First-principles data

Formula, Symmetry, Case, Method, Remark, Result
low-density amorphous InGaZnO₄ (5.53 g/cm³), -, "In atom (bonded to 5 O; to 6 O without the defect; 2.52 Å from the defect) at an O vacancy (charge 0; the missing O was bonded to 4 In; nearest metals In at 2.0 Å, In at 2.1 Å, In at 2.5 Å, In at 2.5 Å and Ga at 3.5 Å)", LAK on r2SCAN geometries, "such values missed their lab check, which had only other elements; a learned potential made the glass", quadrupole coupling C_Q of ¹¹⁵In 237 MHz
the reaction MoO2Cl2* → MoO2Cl* + Cl* on Mo(321), -, -, optB88-vdW//rev-vdW-DF2, "the same calculation in rev-vdW-DF2 missed its lab check; it probably has a faster way to split; no saddle, as the path falls straight to the products", energy of the proposed path's top above the adsorbed reactant 0.21 eV; energy of the proposed path's top relative to the gas-phase reactant -5.89 eV
"thermal-mode ALD Ru on Ru(10-15) (precursor: Ru(Me-amd)2(CO)₂, co-reactant: N₂H₄)", -, "doses: 10 Pa for 2 s then 100 Pa for 10 s, with 5 s purges, Me-amd: N,N'-dimethylacetamidinate", a mean-field microkinetic model on rev-vdW-DF2 (worse than guessing on published processes), "this model missed its lab check; every site acts as a step edge in the model; the precursor already loosens a ligand as it lands; the model has no sink for the precursor's carbon, so any that stays limits growth; no growth of Ru, with solid C favoured; that may be false, as this functional puts deposition too far uphill", net Ru growth per cycle (200 °C) 0.10 atoms/nm²
α-cristobalite SiO₂(101) surface with 4.9 single silanol groups per nm², -, "C atom (in C7H10HfN; bonded to 3 H and N) of the adsorbed product of the step O-Hf(C5H5)(NMe2)2* → O-Hf(C5H5)(NMeCH2)* + HNMe2 (earlier: HfCp(NMe2)3 binds at O-H and loses NMe2 as HNMe2), areal coverage of 0.61 per square nanometer", r2SCAN ΔSCF on r2SCAN+rVV10 geometries, not checked against measurements; the product may have lower forms, core-level C 1s binding-energy shift (relative to C bonded to 3 H and N in gaseous HfCp(NMe2)3) -0.35 eV; initial-state part of the C 1s shift (relative to C bonded to 3 H and N in gaseous HfCp(NMe2)3) 0.19 eV; final-state (screening) part of the C 1s shift (relative to C bonded to 3 H and N in gaseous HfCp(NMe2)3) -0.54 eV
bare α-Al2O3(0001), -, "etch step CCl4(g) → CCl3 (near the surface, with no covalent bond to it) + Cl (on 1 Al), where the CCl3 is held as a cation (CCl4 breaking its C-Cl bond), 1.37 nm² cell", HSE06-D3(BJ)//r2SCAN+rVV10, not checked against measurements; the product is barely a minimum, reverse barrier 0.02 eV
"H-covered Si(001)-2×1, with one C atom in the nearest like top site that isn't bonded to the site", -, "reaction H* + H* → H2(g) (recombinative desorption) at neighbouring atoms of two dimers in one row (Si-H and Si-H), lateral cell area of 2.36 nm²", HSE06-D3(BJ)//r2SCAN+rVV10, not checked against measurements, "reaction energy (to the separated products) 2.30 eV; reaction energy (to the adsorbed products, before desorption) 2.22 eV; desorption energy of the gaseous product 0.08 eV"
ZrN (zirconium mononitride), "Fm-3m, No. 225", "fluorine in an interstitial position, lowest-energy site, F coordinated by 4 Zr and 4 N, relative to gas-phase F₂", DFT (r2SCAN), not checked against measurements, solution energy (without zero-point energy) -0.25 eV; solution energy (with zero-point energy) -0.18 eV
gaseous CoCl2(thf), -, thf: tetrahydrofuran, PBE0-D3(BJ), -, Co-Cl distance (centre to ligand) 2.145 Å; Co-O distance (centre to ligand) 2.006 Å; intrinsic atomic orbital charge on the central Co 1.22 e; Bader charge on the central Co 1.22 e